Computed values

hafnon (HfSiO4), oxygen divacancy (V_O–V_O), charge -3, spin 1/2, about C1 symmetry, nucleus: Si with 3 O at 1.71 to 1.75 Å, 2.66 Å from the atom with the most spin by HSE06 (remark: the isotropic part lacks core polarization) → isotropic ²⁹Si hyperfine coupling a 49.1 MHz, axial ²⁹Si hyperfine coupling b (A∥ = a + 2b) -9.48 MHz
c-Si, Au–F defect pair (Au_Si–F_i), charge -1, spin 1/2, about Cs symmetry, nucleus: Si with 3 Si at 2.31 to 2.33 Å and 1 Au at 2.34 Å, 4.03 Å from the atom with the most spin, mean of 2 alike by r²SCAN on HSE06 geometries (remark: sensitive to the k-mesh; the isotropic part lacks core polarization) → isotropic ²⁹Si hyperfine coupling a -4.79 MHz, axial ²⁹Si hyperfine coupling b (A∥ = a + 2b) -5.96 MHz
beta-Si3N4 (P63/m), vacancy of N, charge -2, spin 1/2, on the N site with 3 Si at a mean 1.74 Å, about Cs symmetry, nucleus: Si with 4 N at 1.71 to 1.75 Å, 5.19 Å from the atom with the most spin, mean of 2 alike by r²SCAN on HSE06 geometries (remark: the isotropic part lacks core polarization) → isotropic ²⁹Si hyperfine coupling a -59.6 MHz, axial ²⁹Si hyperfine coupling b (A∥ = a + 2b) -2.71 MHz
α-quartz SiO2 (P3_221), B–Ge defect pair (B_Si–Ge_Si), charge 0, spin 1/2, about C1 symmetry, nucleus: Si with 4 O at 1.61 Å, 4.26 Å from the atom with the most spin by HSE06 (remark: the isotropic part lacks core polarization) → isotropic ²⁹Si hyperfine coupling a -0.31 MHz, axial ²⁹Si hyperfine coupling b (A∥ = a + 2b) -0.27 MHz
4H-SiC, C–O defect pair (C_i–O_i), 4H polytype, charge +1, spin 1/2, about Cs symmetry, nucleus: Si with 3 C at 1.72 to 1.79 Å and 1 O at 1.74 Å, 1.72 Å from the atom with the most spin by DD-PBE0 on HSE06 geometries (remark: the isotropic part lacks core polarization) → isotropic ²⁹Si hyperfine coupling a 31.5 MHz, axial ²⁹Si hyperfine coupling b (A∥ = a + 2b) 1.00 MHz